Simulation summary

| crystal | symmetry | system | functional | volume [Å³ per atom] |
|---|---|---|---|---|
| Ga4PAs3 | I-42m | - | PBE+D3(BJ) | 22.4 |
| CoNi3Al4 | P4/mmm | +0.75% (001) biaxial strain | EAM (force field) | 13.3 |